With HSE06 on r2SCAN geometries, we obtain for a Ga atom (neighbours O at 1.83, 1.88, 1.89 and 1.96 Å; nearest metal Ga at 2.94 Å; 1.82 Å from the defect) at an O vacancy (charge +1; the missing O was bonded to 1 In and 2 Ga; nearest metals Ga at 1.8 Å, Ga at 1.9 Å, In at 2.2 Å, Ga at 3.0 Å and Ga at 3.2 Å) in amorphous In-Ga-Zn oxide (In:Ga:Zn = 1:4:1) (remark: not checked against measurements; a learned potential made the glass; this method's Ga and In couplings were 30 to 70% too small in two measured radicals; the isotropic part lacks core polarization; this form is never the stable one in HSE06) a Ga-69 isotropic HFCC of 316 MHz, a ⁶⁹Ga hyperfine tensor eigenvalue closest to zero of 296 MHz, a principal value of A(⁶⁹Ga) with the second-largest magnitude of 298 MHz and a ⁶⁹Ga hyperfine coupling Azz (largest-magnitude principal value) of 354 MHz. With r2SCAN+rVV10, we obtain for SiBr4 adsorbed on Ru(0001), with a quarter layer of O in hcp hollows (2×2) (coverage 0.99 per nm², intact) (remark: at best metastable, as a reacted form is lower in r2SCAN+rVV10) a Bader charge on the adsorbate (net, positive for electron loss) of 0.34 e and a change in surface work function due to the adsorbate of -0.26 eV. Calculations on an isolated pair of neutral Co and Ru atoms (lowest electronic state found, head-on collision, by centre-of-mass energy) with scalar-relativistic MP2 (remark: not checked against measurements; less sure, as one determinant describes the pair poorly; far from CCSD(T), as second order isn't enough) yield a r_min(E = 1 eV) of 1.465 angstrom, a r_min(E = 3 eV) of 1.437 angstrom and a r_min(E = 10 eV) of 1.352 angstrom. With ωB97M-V/SMD//B3LYP-D4, we obtain for the aqueous cleavage of the Sn-O bond of Sn(CH3)(OH)2-OSn(OH)2CH3 (a cluster model of a tin-oxo resist) by acetic acid (3 further explicit waters, etchant at 1 mol/L, an alternative to the lowest path found, a path on which the metal first binds the new group) (remark: this method missed its lab check; rough, as a constrained structure stands in for a saddle; the metal has fewer neighbors than in many solids, so may react far more easily than its film; the metal may hold too few waters; ωB97M-V's barriers on metals are below measured ones; forms with a further bridge, which can be much lower, were left out) an overall free-energy barrier ΔG‡ (25 °C, largest climb from the reactants or any earlier minimum) of 30.5 kJ/mol. With LAK on r2SCAN geometries, we obtain for an O atom (bonded to 4 Zn; 3.43 Å from the defect) at an O vacancy (charge 0; the missing O was bonded to 2 In and 2 Zn; nearest metals Zn at 1.7 Å, In at 2.0 Å, Zn at 2.3 Å, In at 2.5 Å and In at 3.2 Å) in amorphous indium gallium zinc oxide with an atomic ratio of In:Ga:Zn = 3:1:2 (remark: such values missed their lab check; a learned potential made the glass; it may ionize in a larger cell) a nuclear quadrupole coupling constant C_Q of ¹⁷O of -2.38 MHz. Calculations on the gas-phase reaction InH2Br → InH + HBr with transition-state theory on ωB97M(2)//PBE0-D3(BJ) (remark: not checked against measurements) yield a log10 of the HPL rate constant k∞ in s⁻¹ at 200 °C of -7.5, a log10 of the HPL rate constant k∞ in s⁻¹ at 300 °C of -3.8 and a log10 of the HPL rate constant k∞ in s⁻¹ at 400 °C of -1.2. With DFT (PBEsol), we obtain for diffusion of interstitial Mn in monoclinic hafnium oxide (path: the lowest for long-range travel within one plane, charge +3) (remark: a rival form or path lies close; the supercell may bias an open shell's anisotropy; not checked against measurements) a lowest principal value of the migration dipole tensor, P_saddle − ⟨P_ground⟩ with the ground state averaged over its orientations (positive when it dilates the lattice) of 8.2 eV, a second-largest eigenvalue of the migration dipole tensor P_sad − ⟨Pgs⟩, ground state averaged over its orientations, positive sign for dilation of 16.2 eV and a max. principal value of the migration dipole tensor, transition state minus orientational average of the ground state (> 0 for expansion) of 28.9 eV. With HSE06-D3(BJ)//r2SCAN+rVV10, we obtain for the reaction HfCp(OMe)3 → Hf(C5H5)(OMe)2* + OMe* (HfCp(OMe)3 = (cyclopentadienyl)trimethoxohafnium) on wurtzite CoO(0001) with 5.7 bridging OH per nm² (a model of cobalt's native oxide) (1.40 nm² cell) (remark: not checked against measurements; other bonds change too) an energy of the adsorbed products relative to the separated reactants, with surface annealing of -2.08 eV. With HSE06 on r2SCAN geometries (VASP), we obtain for antimony replacing gallium at the intrinsic stacking fault on the (111) plane in cubic gallium arsenide (F-43m, cubic) (charge state 0) (remark: not checked against measurements) a segregation energy at the site closest to the fault plane (negative = bound) of -0.250 eV. With HSE06 on r2SCAN+rVV10 geometries, we obtain for magnesium and titanium co-doped zinc blende AlN, 12.5 at.% Mg and 12.5 at.% Ti on the cation sublattice (fully relaxed Al36Mg6Ti6N48 supercell, one special quasi-random structure) (remark: not checked against measurements) an energy relative to the wurtzite phase of 39.9 meV per formula unit. With LAK on r2SCAN geometries, we obtain for a Zn atom (bonded to 4 O; 3.54 Å from the defect) at an O vacancy (charge 0; the missing O was bonded to 1 In, 1 Ga and 1 Zn; nearest metals Zn at 2.2 Å, In at 2.2 Å, Ga at 2.6 Å, Zn at 3.2 Å and Zn at 3.3 Å) in amorphous InGaZnO4 of low density (5.53 g/cm³) (remark: such values missed their lab check; a learned potential made the glass; it may ionize in a larger cell) a nuclear quadrupole coupling constant C_Q of ⁶⁷Zn of 29.9 MHz. Calculations on H3PO4-promoted Si–O bond cleavage by water in the gallium silicate cluster Si(OH)3-OGa(OH)2(H2O) in aqueous solution (extra explicit waters: 3, etchant: 1 M, mechanism: associative) with r2SCAN-D4/SMD//B3LYP-D4 (remark: this method missed its lab check; includes the metal's uptake of water; the metal may hold too few waters; forms with a further bridge, which can be much lower, were left out) yield a G(TS4) − G(separated reactants) for Si-O cleavage at 25 °C of 43.1 kJ/mol and a G(product complex) − G(separated reactants) at 25 °C of -16.3 kJ/mol. With r2SCAN + Landauer transport, we obtain for interstitial C at the Σ23 (5 -14 3)/(-5 -13 6) asymmetric GB of bcc Mo, θ = 40.5° (site ranked 3 of 82 by stability with a machine-learned interatomic potential (1 = most stable), 0.66 solute atoms/nm²) (remark: this method missed its lab check on pure metals' clean boundaries) an increase in resistance-area product over the clean boundary of 0.038 fΩ m², a RA of 0.966 fΩ m², a mean electron reflection probability for incidence from the (5 -14 3) grain of 54.4 %, a mean electron reflection probability for incidence from the (-5 -13 6) grain of 53.7 % and an area-normalised Landauer conductance, G/A of 0.5596 ×10¹⁵ S/m². With r2SCAN+rVV10//rev-vdW-DF2, we obtain for the SiClI(a) → SiI(a) + Cl(a) step on the C49-TiSi2(021) slab terminated by Si (bulk cell with a < c < b) (remark: not checked against measurements) a reaction energy relative to isolated adsorbed species, without coadsorbate interactions of -0.76 eV. With DFT (r2SCAN), we obtain for the Σ43 (335)[1-10] symmetric tilt grain boundary in fluorite CoSi2 (remark: not checked against measurements; may include another fault beside the boundary; a lower structure may exist; may depend on the cell's size) a W_sep (work of separation) of 2.81 J/m^2. With r2SCAN-D4//ωB97X-D3(BJ), we obtain for the gas-phase dissociative electron attachment e⁻ + ScEtCl2 → ScCl2 + C2H5⁻ (remark: not checked against measurements) a thermodynamic threshold (T = 0 K) of 3.26 eV. Calculations on the reaction CH2NCH* → CH2N* + CH* on Si-terminated tetragonal WSi2(112) with harmonic transition-state theory on optB88-vdW//rev-vdW-DF2 (remark: the same calculation in rev-vdW-DF2 missed its lab check on barriers; the barrier may be too low, as DFT didn't follow the whole path) yield a log10 of the rate constant of the forward reaction in s⁻¹ at 200 °C of -2.2, a log10 of the rate constant of the forward reaction in s⁻¹ at 300 °C of 0.5 and a log10 of the rate constant of the forward reaction in s⁻¹ at 400 °C of 2.3. Calculations on a short-circuited Mo(110)/Hf0.5Zr0.5O2(001)/Mo(110) capacitor with a polar Pca2_1 film (8 cation planes thick, ordered alloy, at +2% biaxial strain, bcc Mo strained to fit the film, abrupt single-domain model, polarization counted from cubic fluorite, planes counted from the interface that the polarization points away from) with r2SCAN+rVV10 (remark: not checked against measurements) yield an out-of-plane polar offset Δz(cation–anion) at cation plane 2 of 0.26 angstrom, an out-of-plane polar offset Δz(cation–anion) at cation plane 3 of 0.27 angstrom, an out-of-plane polar offset Δz(cation–anion) at cation plane 4 of 0.27 angstrom, an out-of-plane polar offset Δz(cation–anion) at cation plane 5 of 0.28 angstrom, an out-of-plane polar offset Δz(cation–anion) at cation plane 6 of 0.28 angstrom and an out-of-plane polar offset Δz(cation–anion) at cation plane 7 of 0.29 angstrom. With HISS, we obtain for the Rh_{Al} defect in alpha-alumina (μ_tot(q = -3) = 1 μB, μ_tot(q = -4) = 0 μB) (remark: one charge is never the lowest (negative U); an unsure charge correction; such values missed their lab check) a relaxation energy in charge state -3, from the equilibrium geometry of charge state -4 of 1.88 eV, a Huang–Rhys factor in charge state -3, starting from the geometry of charge state -4 of 62, an effective vibrational energy ħΩ of the charge -3 state along the -3/-4 configuration coordinate of 26 meV, a relaxation energy in charge state -4, from the equilibrium geometry of charge state -3 of 1.79 eV, a Huang–Rhys factor in charge state -4, starting from the geometry of charge state -3 of 50 and an effective vibrational energy ħΩ of the charge -4 state along the -3/-4 configuration coordinate of 30 meV. With PBEsol ΔSCF on r2SCAN+rVV10 geometries, we obtain for a C atom (in C9H23HfN2O; bonded to 3 H and N; 3.9 Å above the adsorbate-free surface's top heavy atom) of the adsorbed product of the step O-Hf(NEtMe)3* + iPrOH → O-Hf(NEtMe)2(OiPr)* + HNEtMe (earlier: Hf(NEtMe)4 binds at O-H and loses NEtMe as HNEtMe) on (101) surface of α-cristobalite SiO2 with a single-silanol density of 4.9 nm⁻² (coverage 0.61 × 10¹⁴ cm⁻²) (remark: its lab check passed, but had no case like this; the product may have lower forms) a C 1s binding energy (referenced to the vacuum level of the adsorbate-free surface, calibrated to one measured line) of 290.58 eV. With B3LYP-D4/C-PCM, we obtain for the third transition state in the aqueous cleavage of the Si-N bond of SiF3-NHSiH3 (a cluster model of silicon nitride) by two HF (3 further explicit waters, etchant at 1 mol/L, its parts already together, associative path; at this point: Si-F forms and H transfer) a distance between the central Si and the leaving N of 1.916 angstrom, an imaginary frequency magnitude of 69 cm-1, a length of the partially formed Si-F bond of 2.756 angstrom and an entering group–reaction centre–leaving group angle of 89 degrees. With r2SCAN+rVV10, we obtain for isolated Re atom on free-standing monolayer 1H-MoS2 containing a tilt grain boundary of misorientation angle 21.8° made of 5- and 7-membered rings with S-S homoelemental bonds (remark: this method missed its lab check; a second code binds it more weakly) an adsorption energy at the most stable site, relative to the isolated atom (positive = bound) of 8.04 eV. Calculations on MeOH adsorbed on hydroxylated rutile SnO2(110), with 4.7 terminal OH and 4.7 bridging OH per nm² (molecular adsorption, coverage 0.78 nm⁻²) with RPBE-D3//r2SCAN+rVV10 (remark: not checked against measurements; depends on the slab's thickness) yield an E_ads (negative for stable adsorption) of -0.56 eV. With r2SCAN with HSE06 band edges, we obtain for interstitial Ti in α-quartz GeO2 (P3121) (remark: a lower state may be missing; less sure for a partly filled d or f shell; an unsure finite-size correction; the host's gap may be too narrow) an ε(4+/2+) − Ev of 1.60 eV and an Ec − ε(4+/2+) of 3.89 eV. With HSE06 ΔSCF on r2SCAN geometries, we obtain for the N_{O}-H_{i} associate in baddeleyite (zirconia) (charge +2, on the O site with 3 Zr at 2.05 to 2.16 Å, atom: Zr with 6 O at 2.10 to 2.23 Å and 1 N at 2.30 Å, 2.3 Å from the defect) (remark: such values missed their lab check, which had only other elements) a Zr 3d XPS chemical shift relative to the defect-free host of 0.30 eV. With r2SCAN+rVV10, we obtain for Ce-substituted anatase TiO2 (1 Ce on Ti sites per 16 formula units) (C2, fully optimized at zero pressure) (remark: not checked against measurements) a calculated band gap Eg of 2.50 eV. Calculations on gaseous BCl2(Me-amd) (name: dichloro(N,N'-dimethylacetamidinato)borane) with ωB97X-D3(BJ) yield a Hirshfeld charge q(B) of 0.12 e, a partial charge per Cl atom (Hirshfeld) of -0.18 e and a Hirshfeld charge on the N,N'-dimethylacetamidinato ligand of 0.24 e. With DFT (r2SCAN), we obtain for the Y_{Ga} defect in gallium nitride (lowest formation energy configuration for each q) (remark: not checked against measurements) a relaxation volume ΔV_rel of the 0 charge state of 11.4 Å³, a slope of the defect formation energy versus biaxial strain in the (001) plane (tensile positive) for charge state 0 of -253 meV/% and a formation energy change per unit tensile strain under [100] uniaxial stress, defect charge 0 of -85 meV/%. With DFT (PBEsol), we obtain for the anatase polymorph of TiO2 with 1 O-site vacancy and substitution of 2 Ti by In per 8 formula units (most stable arrangement identified, P1 cell fully relaxed at 0 GPa) (remark: not checked against measurements; the anatase cell is probably only metastable; the anatase cell is partly reconstructed) a calculated band gap Eg of 2.72 eV. Calculations on the aqueous reaction HF + C6H15FSi4 (SMILES F[Si]12C[SiH]3C[SiH](C[SiH](C3)C1)C2) → C6H16F2Si4 (SMILES C[SiH]1C[SiH]2C[SiH](C1)C[Si](F)(F)C2) (undissociated species, c = 1 mol/L, pure H2O as implicit solvent only) with r2SCAN-D4/SMD//B3LYP-D4 (remark: checked against only a few measurements; the continuum hydrates HF too weakly) yield a ΔG_rxn at 25 °C of -104.1 kJ/mol. Calculations on MoO2Cl2 adsorbed on a full inhibitor layer of butanoic acid (bound by nPrCOOH + NH2* → C4H7O2* + NH3; 4.3 per nm²) on amorphous Si3N4 with 4.3 NH2 and 4.3 NH per nm² (1.16 nm² cell) with transition-state theory on HSE06-D3(BJ)//r2SCAN+rVV10 (remark: not checked against measurements; one patch of a glass that a learned potential made; the slab has a lower form; with estimated vibrations) yield an Arrhenius E_des for intact molecular desorption at 400 °C of 1.13 eV, a log10[k_des,mol (s⁻¹)] at 250 °C of 6.6, a log10[k_des,mol (s⁻¹)] at 400 °C of 9.1 and a log10[k_des,mol (s⁻¹)] at 550 °C of 10.6. With DFT (PBEsol), we obtain for Ge (Fd-3m) (in tension along [211], other stresses relaxed) a Cauchy stress at 1% tensile strain of 1.19 GPa, a Cauchy stress at 2.5% tensile strain of 2.92 GPa, a Cauchy stress at 5% tensile strain of 5.56 GPa, a Cauchy stress at 7.5% tensile strain of 7.78 GPa, a Cauchy stress at 10% tensile strain of 9.69 GPa and a Cauchy stress at 12.5% tensile strain of 11.3 GPa.